r2SCAN on HSE06 geometries run on aluminum nitride, (N(i) + Y(Al)) complex, charge +2, spin 1/2, about C1 symmetry, nucleus: Al with 5 N at 1.86 to 2.14 Å and 2 Al at 2.61 to 2.62 Å, 1.88 Å from the atom with the most spin finished: ²⁷Al quadrupolar coupling constant = 10.7 MHz, spin density integrated over the atom's Voronoi cell = 0.010 electrons
PBEsol on HSE06 geometries run on α-alumina, (H(i) + Ga(Al)) complex, charge 0, spin 1/2, about C3 symmetry, nucleus: Al with 6 O at 1.89 to 1.96 Å and 1 H at 1.96 Å, 1.96 Å from the atom with the most spin (remark: this charge is never the stable one) finished: ²⁷Al quadrupolar coupling constant = 0.37 MHz, spin density integrated over the atom's Voronoi cell = 0.004 electrons